formula  symmetry  system  functional  remark  result
Hf$_2$IrSi$_2$  Immm  -  PBEsol  -  density of states N(E) averaged over approximately E$_F$ ± 0.2 eV 0.530 states/eV per atom; G$_{VRH}$ 108.6 GPa; Young's modulus (Voigt–Reuss–Hill average) 275.2 GPa; Poisson's ratio (Hill) 0.267; aggregate compressional wave velocity V$_P$ 5.218 km/s; transverse elastic wave velocity in the polycrystal 2.943 km/s
Ba$_2$HgSbBi  Cmc2$_1$  (100) face, 7.4 Å thick  SG4  -  electron affinity χ 2.8 eV
Ti$_2$Ru$_3$Ni$_2$Al$_3$  P4mm  (110) face, 6.4 Å thick  r2SCAN  -  average nearest-neighbour interatomic distance 2.510 angstrom; film thickness (nucleus to nucleus) 4.399 angstrom; separation of the closest pair of atoms 2.394 angstrom
Ag$_4$TiTe$_4$  I-42m  -  PBEsol  -  onset of the high-absorption region (α ≥ 10/μm) 1.433 eV; 589 nm reflectivity 43.51 %; real part of the complex refractive index at 589 nm 3.490; k (589 nm) 2.134; real part of the complex refractive index at 193 nm 1.640; k (193 nm) 2.094
Y$_2$SSeH$_2$  P-3m1  neutral S-on-Se antisite, 54-atom cell, chemical potentials of the pure elements  HSE06  -  defect formation energy -0.3 eV
LiAg$_3$Ru$_2$O$_6$  C2/m  -  HSE06  -  density of states N(E) averaged over approximately E$_F$ ± 0.4 eV 0.003 states/eV per atom; largest single-site spin moment (m$_{max}$) 1.369 μB
Ta$_5$RhPt$_4$  P4/mmm  (101) face, 8.3 Å thick  MACE-MPA-0 (machine-learned potential)  -  surface formation energy 2.5 J m-2
Ba3SiS5  P-43m  -  r²SCAN+D3(BJ)  -  formation energy per atom -2.0 eV atom⁻¹
CsHS  I4/m  Bi on the S site, 1/8 substitution  HSE06  doubtful: the k-mesh, or the interpolation on it, may be too coarse  theoretical maximum gap around the Fermi energy 2.219 eV; theoretical E$_{gap}$ (HOMO-LUMO) 0.000 eV
Ta4SbS7  P-3m1  far pair  LDA  -  density of states N(E) averaged over approximately E$_F$ ± 0.4 eV 0.705 states/eV per atom
YTaAl  P4/nmm  neutral Y vacancy defect, 24-atom cell, chemical potentials of the pure elements  rev-vdW-DF2  -  defect formation energy 3.4 eV
Ru$_3$Ga$_2$Al  Cmmm  (010) face, 12.7 Å thick  PBEsol+DMFT  -  largest lasting magnetic moment of any d shell in the paramagnetic regime 0.239 μB; max. instantaneous d moment 1.508 μB; quasiparticle mass enhancement 1.254
Ti2In5  P4/mbm  -  PBEsol  -  atomic volume 21 Å³ per atom
Pd$_2$Bi  Cmc2$_1$  -  r2SCAN  -  atomic volume 19 Å³ per atom
RhNi$_3$  P6$_3$/mmc  (0001) face, 8.2 Å thick  PBEsol  -  electron spin polarization in an energy window around E$_F$ -59.69 %; largest single-site spin moment (m$_{max}$) 0.913 μB
La$_2$AlGe$_2$  P4/mbm  neutral Ge vacancy defect, 30-atom cell, chemical potentials of the pure elements  SevenNet-0 (machine-learned potential)  -  defect formation energy 1.5 eV